Computed values

When TaCu₂TlS₄ (space group Ama2) is calculated with r²SCANh, the net spin moment is 0.00 μ_B/atom. When rock-salt BiLa is calculated with r2SCAN meta-GGA, the net spin moment is 0.00 μ_B/atom. We ran HSE06 hybrid DFT on NaCs₂Sb (space group Cmcm) and found that its calculated E_g^dir is 1.19 eV. When ErRbS₂ (space group R-3m) is calculated with G0W0@r²SCAN (remark: 4f levels left out), the minimum direct G0W0 band gap (r2SCAN starting point) is 4.86 eV and the E_g,dir − E_g (G0W0 on r2SCAN) is 0.77 eV. We ran AMSET (on r²SCAN's bands) on IrAsTe (space group P213) and found that its electron mobility in the cell is 96.8 cm²/Vs and its μ_h in the photovoltaic cell is 316.3 cm²/Vs. When Mn₂Sr₃O₇ (space group I4/mmm) is calculated with r2SCAN meta-GGA, the cell volume per atom is 12.0 Å³ per atom. We ran r2SCAN meta-GGA on the (001) surface of K3Co2F7 (space group I4/mmm) and found that its ionization energy is 3.37 eV. We ran r2SCAN meta-GGA on CdSrK₂Sb₂ (space group Pmc2₁) and found that its E_form is -0.79 eV per atom.